Computed values

A C atom (bonded to 3 H, and to Hf of the surface) of intact adsorbed InMe3 on fluorinated m-HfO2(-111) at a coverage of 18.3 F atoms nm⁻² (adsorption density 0.76 nm⁻²) was studied in PBEsol ΔSCF on r2SCAN+rVV10 geometries (remark: its lab check passed, but had no case like this; the surface is metastable, as it has a lower form; partly dissociated, with a bond stretched by over 18%; at best metastable, as a reacted form is lower; a bond of the surface opens), where its C 1s binding energy (referenced to the vacuum level of the adsorbate-free surface, calibrated to one measured line) equals 289.95 eV. A C atom (bonded to H and 2 C; one of 7 alike) of intact adsorbed MgCp2 on hydroxylated α-Al2O3(0001) surface with 15.3 bridging OH groups per nm² (adsorption density 0.73 nm⁻²) was studied in HSE06 ΔSCF on r2SCAN+rVV10 geometries (remark: its lab check passed, but had no case like this; partly dissociated, with a bond stretched by over 18%), where its C 1s binding energy (referenced to the vacuum level of the adsorbate-free surface, calibrated to one measured line) equals 286.91 eV. Within PBEsol ΔSCF on r2SCAN+rVV10 geometries, a surface C atom (bonded to H and 3 C; 0.1 Å above the adsorbate-free surface's top heavy atom) beside reacted SiH4 (split into SiH3 (on C) and H (on C)) on diamond(100)-2×1, clean, symmetric-dimer model (adsorption density 0.99 nm⁻²) (remark: its lab check passed, but had no case like this; other products may be lower) is found to have a C 1s binding energy (referenced to the vacuum level of the adsorbate-free surface, calibrated to one measured line) of 290.59 eV and an EB(C 1s) − EB(substrate C 1s) of -0.47 eV. Within r2SCAN ΔSCF on r2SCAN+rVV10 geometries, a C atom (in C12H29N3Ta; bonded to 3 H and C; one of 7 alike) of the adsorbed product of the step N-H* + Ta(NtBu)(NEt2)3 → N-Ta(NtBu)(NEt2)2* + HNEt2 on β-Si3N4(0001) with 6.0 NH2 and 6.0 NH per nm² (coverage 0.67 per nm²) (remark: its lab check passed, but had no case like this; the product may have lower forms) is found to have a C 1s binding energy (referenced to the vacuum level of the adsorbate-free surface, calibrated to one measured line) of 289.00 eV. Within HSE06 ΔSCF on r2SCAN+rVV10 geometries, a C atom (in C4H8O; bonded to 2 H and 2 C; one of 2 alike) of reacted butanal (turned into C5H11O (with CH3 from the slab, on Si)) on amorphous SiO2 with 2.1 OSiMe3 and 2.1 OH per nm² (coverage 0.69 per nm²) (remark: its lab check passed, but had no case like this; one small patch, and a learned potential made the glass; the surface is metastable, as it has a lower form; other products may be lower) is found to have a C 1s binding energy (referenced to the vacuum level of the adsorbate-free surface, calibrated to one measured line) of 289.34 eV. Within HSE06 ΔSCF on r2SCAN+rVV10 geometries, a C atom (in C8H26HfN4; bonded to 3 H and N; one of 8 alike) of reacted Hf(NMe2)4 (turned into C8H26HfN4 (with H2 from the slab, on O)) on hydroxylated β-Ga2O3(010) (5.8 terminal OH/nm², 5.8 bridging OH/nm²) (adsorption density 0.73 nm⁻²) (remark: its lab check passed, but had no case like this; other products may be lower) is found to have a C 1s binding energy (referenced to the vacuum level of the adsorbate-free surface, calibrated to one measured line) of 290.88 eV. A C atom (in a molecule with no bond to the surface; bonded to 3 H and N; one of 10 alike) of intact adsorbed Ta(NMe2)5 on 2×1-reconstructed Si(100) slab with both atoms of every dimer singly H-terminated (adsorption density 0.85 nm⁻²) was studied in HSE06 ΔSCF on r2SCAN+rVV10 geometries (remark: its lab check passed, but had no case like this), where its C 1s binding energy (referenced to the vacuum level of the adsorbate-free surface, calibrated to one measured line) equals 289.73 eV. A C atom (bonded to 2 O and C) of intact adsorbed acetic acid on bare (101) surface of anatase TiO2 (adsorption density 0.86 nm⁻²) was studied in HSE06 ΔSCF on r2SCAN+rVV10 geometries (remark: less sure, as electrons probably drifted into a level that the hole pulls down), where its C 1s binding energy (referenced to the vacuum level of the adsorbate-free surface, calibrated to one measured line) equals 295.26 eV. Within RPBE ΔSCF on r2SCAN+rVV10 geometries, a C atom (bonded to 3 H and C; one of 2 alike) of intact adsorbed Ru(EtCp)2 on clean, distorted cubic TaN(100) surface (adsorption density 0.65 nm⁻²) (remark: its lab check passed, but had no case like this; the thin slab distorts; the surface is metastable, as it has a lower form; a lower magnetic state wasn't used; partly dissociated, with a bond stretched by over 18%; the slab is probably too thin, so it may be 0.4 eV off; a bond of the surface opens; the hole is probably overscreened in this small cell; a charge-transfer final state, so the main line may lie higher) is found to have a binding energy of the C 1s photoemission line (zero at the Fermi level, calibrated using one measured line) of 285.88 eV. A C atom (bonded to 2 F, and to 2 Ru of the surface) of intact adsorbed CF2 on Ru(0001) slab with an ordered (2×2) overlayer of O adatoms in threefold hcp positions (¼ monolayer) (adsorption density 0.99 nm⁻²) was studied in RPBE ΔSCF on r2SCAN+rVV10 geometries (remark: its lab check passed, but had no case like this; at best metastable, as a reacted form is lower), where its binding energy of the C 1s photoemission line (zero at the Fermi level, calibrated using one measured line) equals 286.72 eV. A C atom (bonded to H and 2 C, and to 3 W of the surface) of intact adsorbed (benzene)(1,3-cyclohexadiene)ruthenium on adsorbate-free W(110) (adsorption density 0.88 nm⁻²) was studied in PBEsol ΔSCF on r2SCAN+rVV10 geometries (remark: its lab check passed, but had no case like this; partly dissociated, with a bond stretched by over 18%), where its binding energy of the C 1s photoemission line (zero at the Fermi level, calibrated using one measured line) equals 284.89 eV. A C atom (bonded to 2 C and O) of intact adsorbed acetylacetone (enol) on bare Si0.5Ge0.5(100), with buckled dimers (p(2×2)) (coverage 0.82 per nm²) was studied in r2SCAN ΔSCF on r2SCAN+rVV10 geometries (remark: one random arrangement of the alloy; less sure, as electrons probably drifted into a level that the hole pulls down), where its C 1s binding energy (referenced to the vacuum level of the adsorbate-free surface, calibrated to one measured line) equals 290.87 eV. Within r2SCAN ΔSCF on r2SCAN+rVV10 geometries, a C atom (in C2H3O; bonded to O and C, and to 3 Ti of the surface) of reacted acetic acid (split into C2H3O (on Ti) and OH (on Ti)) on adsorbate-free Ti(0001) (adsorption density 0.84 nm⁻²) (remark: its lab check passed, but had no case like this; other products may be lower) is found to have a binding energy of the C 1s photoemission line (zero at the Fermi level, calibrated using one measured line) of 284.36 eV. Within RPBE ΔSCF on r2SCAN+rVV10 geometries, a C atom (bonded to 3 C) of intact adsorbed (1,3-cyclohexadiene)(methylcyclopentadienyl)iridium on adsorbate-free Cu(111) (adsorption density 0.67 nm⁻²) (remark: its lab check passed, but had no case like this; partly dissociated, with a bond stretched by over 18%) is found to have a binding energy of the C 1s photoemission line (zero at the Fermi level, calibrated using one measured line) of 284.04 eV. Within r2SCAN ΔSCF on r2SCAN+rVV10 geometries, a C atom (in CO; bonded to O, and to 3 Co of the surface) of the adsorbed product of the step Mo(CO)6 → Mo(CO)5* + CO* on adsorbate-free Co(0001) (adsorption density 1.19 nm⁻²) (remark: its lab check passed, but had no case like this; the product may have lower forms) is found to have a binding energy of the C 1s photoemission line (zero at the Fermi level, calibrated using one measured line) of 285.24 eV. Within r2SCAN ΔSCF on r2SCAN+rVV10 geometries, a C atom (bonded to 2 H, C and P) of intact adsorbed BuPO3H2 on adsorbate-free Mo(110) (adsorption density 0.65 nm⁻²) (remark: its lab check passed, but had no case like this; a charge-transfer final state, so the main line may lie higher) is found to have a binding energy of the C 1s photoemission line (zero at the Fermi level, calibrated using one measured line) of 286.10 eV.